Simulation summary

yttrium scandium indium nitride (YScInN3) (Imm2), ε_biax = -1.5% in the (001) plane | GGA-PBEsol | E(ε) − E(0) 7.118 meV per atom | mean in-plane stress (negative in compression) -6.008 GPa
scandium vanadium oxide (ScVO4) (P2/c), at 12 GPa | r²SCAN | maximum first-shell bond length around oxygen 1.847 angstrom | volumetric strain -6.159 %
ordered Hf0.5Zr0.25Ti0.25O2 (Cmm2), +2.4% (001) biaxial strain, out-of-plane dimension fixed | HSEsol | calculated E_g^dir 4.243 eV | E(ε) − E(0) 19.90 meV per atom | mean in-plane stress (negative in compression) 10.55 GPa
calcium ruthenium copper silicide (CaRuCuSi2) (I-4m2) | GGA-PBEsol | frequency of the lowest Γ-point optical mode (negative values denote imaginary frequencies) 160.9 cm⁻¹ | basal-plane resistivity due to electron-phonon scattering at room temperature 20.39 μΩ cm | phonon-limited resistivity along the c axis at room temperature 28.21 μΩ cm | total EPC strength λ 0.338 | electron mean free path (EMFP) at room temperature 6.228 nm
Mn-Sn-Ni compound MnSnNi10 (C2/m) | r²SCAN | Sn-site bond length averaged over the 12 nearest neighbours 2.569 angstrom
ordered Rb0.5K0.5CdAs (P4mm) | PET-OMAD-S (machine-learned potential) | G_VRH 15.24 GPa | Hill-averaged Young's modulus 37.92 GPa | C11 59.39 GPa | C12 10.74 GPa | C13 13.69 GPa | C33 33.72 GPa
rubidium magnesium antimonide (RbMg4Sb3) (R-3m) | HSE | calculated E_g^dir 1.313 eV
SrSn3O4 (P-62c) | GGA-PBEsol | V/N 18 Å³/atom
La2Pd2GeAs (P-6m2) | r²SCAN | frequency of the lowest Γ-point optical mode (negative values denote imaginary frequencies) 47.06 cm⁻¹
Mg-Nb-Ir compound MgNb2Ir3 (P4/mmm) | HSE | C33 304.7 GPa | C44 114.4 GPa | Poisson's ratio from the Hill-averaged bulk and shear moduli 0.370 | polycrystalline longitudinal elastic wave velocity v_l 4.577 km/s | polycrystalline transverse sound velocity 2.077 km/s | Debye temperature (elastic) 279.9 K
lanthanum palladium manganese germanide (LaPdMnGe2) (I-4m2), at 20 GPa | PBEsol+SOC | magnetic moment per atom 0.6 μ_B/atom
TlZnInI2Br4 (C2) | rev-vdW-DF2 | polycrystalline transverse sound velocity 1.075 km/s | Debye temperature (elastic) 109.9 K
sodium lanthanum thallium iodide (Na2LaTlI6) (R3), at 1 GPa | HSE | calculated E_g^dir 3.937 eV
scandium aluminum nitride (ScAl5N6) (P31m) | r²SCAN (remark: without LO-TO splitting) | top zone-centre optical mode 778 cm⁻¹
zirconium zinc antimonide (ZrZnSb2) (Amm2) | MS-PBEl (remark: doubtful) | average v_F 5.446 10⁵ m/s
magnesium platinum gallium oxide (Mg2PtGaO6) (R3) | GGA-PBEsol | heat of formation -1.7 eV per atom
tin zinc selenide (SnZn3Se4) (R3m) | GGA-PBEsol | heat of formation -0.5 eV per atom
ordered Sr0.5Ca0.5PdGa (P-3m1), in the SrCaAu2Ga2 lattice | GGA-PBEsol | calculated band-gap energy 0.0 eV
Nb-V-Al compound Nb5VAl2 (I4/mmm) | r²SCAN | density ρ 7.007 g/cm3 | nearest-neighbor distance averaged over all atoms 2.794 angstrom | a-axis length 4.726 angstrom | lattice parameter c 12.09 angstrom | mean interatomic distance between vanadium and its 8 nearest neighbouring atoms 2.787 angstrom | mean interatomic distance between niobium and its 8 nearest neighbouring atoms 2.801 angstrom
AsSBr (P21/m) | HSE06+D3 | V/N 26 Å³/atom
InAl2P2Sb (P3m1) | GGA-PBEsol | DOS near E_F (about ±0.2 eV) 0.155 states/eV per atom | G_VRH 25.81 GPa | Hill-averaged Young's modulus 68.02 GPa | C11 94.66 GPa | C12 42.04 GPa | C13 40.92 GPa
sodium yttrium scandium sulfide (Na2YScS4) (P2/m) | r²SCAN | mean electronic dielectric constant ε_∞ 5.099 | isotropically averaged refractive index n(λ → ∞) 2.258
magnesium silver tin selenide (MgAg2SnSe4) (I-42m) | r²SCAN | frequency of the lowest Γ-point optical mode (negative values denote imaginary frequencies) 35.11 cm⁻¹
CaZnGeS4 (I-4) | r²SCAN | ε(0) 11